Computed values

## hexagonal Ru<sub>7</sub>Ni<sub>3</sub> (No. 187)
HSE results
remark: doubtful: the cell isn't fully relaxed
density of states within about 0.4 eV of the Fermi level: 0.578 states/eV per atom
spin polarisation near the Fermi level: -8.63 %
largest spin moment on one atom: 0.954 μB

## trigonal Ga<sub>2</sub>Al<sub>6</sub>N<sub>7</sub>P (No. 156), neutral v<sub>Al</sub> (site 5 of 6), cell size N<sub>atoms</sub> = 48
r2SCAN+SOC results
density of states within about 0.4 eV of the Fermi level: 0.070 states/eV per atom

## MgPd4Zn2Ga (P4/mmm)
HSE results
density of states within about 0.4 eV of the Fermi level: 0.249 states/eV per atom

## hexagonal Co<sub>3</sub>Zn (No. 187), Ni<sub>Co</sub> (next to 12 Co), Ni doping level: 3.7%
GGA-PBEsol results
density of states within about 0.4 eV of the Fermi level: 0.941 states/eV per atom
spin polarisation near the Fermi level: -38.67 %
net spin moment of the cell: 37.17 μB
largest spin moment on one atom: 1.582 μB